Computed values

## triclinic Pd5Cl14 (space group #2)
r²SCAN+rVV10 results
total magnetic moment per atom: 0.00 μ_B/atom

## TiVCl4 (space group P2/m)
r²SCAN+U+rVV10 results
remark: the magnetic order is undecided
total magnetic moment per atom: 0.17 μ_B/atom

## triclinic CsFeO4 (space group #2)
r²SCAN+U results
remark: the magnetic order is undecided
total magnetic moment per atom: 0.00 μ_B/atom

## orthorhombic Ta10Mo2Ni7 (space group #65)
DFT-r2SCAN results
total magnetic moment per atom: 0.00 μ_B/atom

## rhombohedral LiTmS2 (space group #166)
DFT-HSE06 results
remark: 4f moments left out
total magnetic moment per atom: 0.00 μ_B/atom

## Re6PdAl3 (space group P4/mmm)
DFT-PBE results
total magnetic moment per atom: 0.00 μ_B/atom

## hexagonal CsMgCl3 (space group #194)
DFT-PBE results
total magnetic moment per atom: 0.00 μ_B/atom

## Na4PdSe3 (space group Immm)
optB86b-vdW results
total magnetic moment per atom: 0.00 μ_B/atom

## hexagonal KYP2O6 (space group #194)
DFT-r2SCAN results
total magnetic moment per atom: 0.00 μ_B/atom

## monoclinic MgCoAl2 (space group #14)
r²SCAN+rVV10 results
total magnetic moment per atom: 0.00 μ_B/atom

## orthorhombic MgAl2Sb2Te (space group #44)
HSEsol results
total magnetic moment per atom: 0.00 μ_B/atom

## tetragonal CsReF4 (space group #140)
r²SCAN+rVV10 results
total magnetic moment per atom: 0.00 μ_B/atom

## orthorhombic Bi2O3 (space group #36)
optB86b-vdW results
total magnetic moment per atom: 0.00 μ_B/atom

## Rb2Se (space group Pnma)
r²SCAN+rVV10 results
total magnetic moment per atom: 0.00 μ_B/atom

## FeTaTe3 (space group P21/m)
r²SCAN+rVV10 results
total magnetic moment per atom: 0.00 μ_B/atom

## hexagonal TlNi2SbTe2 (space group #194)
DFT-r2SCAN results
total magnetic moment per atom: 0.00 μ_B/atom

## MnFe2HfO6 (space group R3)
r²SCAN+U results
total magnetic moment per atom: 0.50 μ_B/atom

## orthorhombic CrTi2VO8 (space group #65)
DFT-r2SCAN results
total magnetic moment per atom: 0.00 μ_B/atom

## orthorhombic NaCuMn2O6 (space group #63)
r²SCAN+rVV10 results
remark: the magnetic order is undecided
total magnetic moment per atom: 0.00 μ_B/atom

## orthorhombic Li2H2SeS (space group #28)
r²SCAN+rVV10 results
total magnetic moment per atom: 0.00 μ_B/atom

## cubic perovskite LiEuH3
DFT-r2SCAN results
total magnetic moment per atom: 1.40 μ_B/atom

## Mn2SbN3 (space group Amm2)
DFT-PBE results
total magnetic moment per atom: 0.38 μ_B/atom

## orthorhombic Li4MgP2 (space group #25)
LAK results
total magnetic moment per atom: 0.00 μ_B/atom

## rhombohedral KNa3AgF5 (space group #160)
r²SCAN+U results
total magnetic moment per atom: 0.00 μ_B/atom

## orthorhombic YCrB4 (space group #55)
DFT-r2SCAN results
total magnetic moment per atom: 0.00 μ_B/atom

## hexagonal KNiO3 (space group #194)
DFT-r2SCAN results
total magnetic moment per atom: 0.20 μ_B/atom

## tetragonal AgVOF5 (space group #75)
r²SCAN+U+rVV10 results
total magnetic moment per atom: 0.00 μ_B/atom

## cubic LiRaI3 (space group #221)
r²SCAN+rVV10 results
total magnetic moment per atom: 0.00 μ_B/atom

## monoclinic NbP2O7 (space group #4)
DFT-r2SCAN results
total magnetic moment per atom: 0.10 μ_B/atom

## rhombohedral NaYMgSe3 (space group #160)
r²SCAN+rVV10 results
total magnetic moment per atom: 0.00 μ_B/atom

## monoclinic Na7Ni12Te6O36 (space group #3)
r²SCAN+U results
remark: the magnetic order is undecided
total magnetic moment per atom: 0.21 μ_B/atom

## rhombohedral Ce2FeRu3 (space group #166)
DFT-r2SCAN results
total magnetic moment per atom: 0.00 μ_B/atom